We ran r2SCAN + T-matrix and Boltzmann transport on Cu at the Si position in 4H-SiC (polytype 4H, site Si(h), charge state 0, 3 unpaired e⁻, defect conc. 1E20/cm³, avg. over directions) (remark: this method missed its lab check; leaves out scattering by the defect's spin or reorientation) and found that its lattice thermal conductivity (LTC) at T = 200 K is 343 W/(m K), its lattice thermal conductivity (LTC) at T = 400 K is 142 W/(m K) and its lattice thermal conductivity (LTC) at T = 600 K is 96.1 W/(m K).